crystal; case; functional; remark; optical permittivity perpendicular to c; optical permittivity along c
wurtzite-structure Ga0.75Sc0.25N with 8.33% of its cation sites occupied by Al; stress-free, one quasi-random Ga32Sc12Al4N48 cell; r2SCAN; the same calculation in r2SCAN+rVV10 missed its lab check; 5.55; 5.71